DFT results

1. hydroxylated α-cristobalite SiO2(101) with 4.9 single silanols per nm², reaction O-GaMe2* + O3 → O-GaMe(CH2-OOOH)* (oxidant's insertion; following O-H* + GaMe3 → O-GaMe2* + CH4; the grafted Ga is bonded to one O and one OH of the surface), 1.63 nm² surface cell: r²SCAN+rVV10 (remark: not checked against measurements; an electron probably moves on adsorption; the surface has already gained unpaired spins) adsorption energy prior to reaction, negative for binding -0.59 eV